DFT results

CoCuAl2 [P4/mmm]
functional: LDA
electronic DOS in a window of about ±0.2 eV centered on the Fermi energy: 0.540 states/eV per atom
mean Fermi speed: 4.332 10⁵ m/s
highest spin magnetic moment among all atomic sites: 0.000 μB

Ta3Ge4Si2 [C222, #21]
functional: LAK
electronic DOS in a window of about ±0.2 eV centered on the Fermi energy: 0.335 states/eV per atom

ordered PdGe0.4Si0.6 [C2/m, #12], at 2 GPa
functional: r2SCAN+SOC
remark: doubtful: the average over energy may be far from the value at the Fermi level itself, and can even change the other way
electronic DOS in a window of about ±0.2 eV centered on the Fermi energy: 0.304 states/eV per atom

ZrRh [Pm-3m]
functional: GGA-PBE
electronic DOS in a window of about ±0.2 eV centered on the Fermi energy: 0.958 states/eV per atom
mean Fermi speed: 5.429 10⁵ m/s

NbSnTiS6 [P3m1, #156], +1% uniaxial strain along [11-20]
functional: PBE+D3(BJ)
electronic DOS in a window of about ±0.2 eV centered on the Fermi energy: 0.303 states/eV per atom
strain-induced change in total energy: 0.773 meV/atom
uniaxial stress σ (positive in tension): 1.355 GPa

SnCu2Ag [P-6m2, #187], -0.8% biaxial strain in the (0001) plane
functional: rSCAN
electronic DOS in a window of about ±0.2 eV centered on the Fermi energy: 0.398 states/eV per atom
mean Fermi speed: 10.03 10⁵ m/s

B20 CrSi
functional: GGA-PBEsol
electronic DOS in a window of about ±0.2 eV centered on the Fermi energy: 1.055 states/eV per atom

PtMoTi2Si4 [Pm, #6], +3% biaxial strain in the (001) plane
functional: SCAN
remark: doubtful: the average over energy may be far from the value at the Fermi level itself, and can even change the other way
electronic DOS in a window of about ±0.2 eV centered on the Fermi energy: 0.565 states/eV per atom

MoReNa2O6 [R-3, #148], +2.4% shear strain between [1-100] and [0001]
functional: r2SCAN+rVV10
electronic DOS in a window of about ±0.2 eV centered on the Fermi energy: 0.275 states/eV per atom

ZrSnSe4 [P2/m], on the lattice of TiSnSe4
functional: LDA
electronic DOS in a window of about ±0.2 eV centered on the Fermi energy: 0.272 states/eV per atom

Hf4NbC5 [R-3m]
functional: PW91
electronic DOS in a window of about ±0.2 eV centered on the Fermi energy: 0.233 states/eV per atom

ordered VSe0.5Te0.5 [P-6m2, #187]
functional: AM05
remark: not the ground state
electronic DOS in a window of about ±0.2 eV centered on the Fermi energy: 0.791 states/eV per atom
mean Fermi speed: 1.798 10⁵ m/s
spin polarization near the Fermi level: 36.09 %
highest spin magnetic moment among all atomic sites: 1.662 μB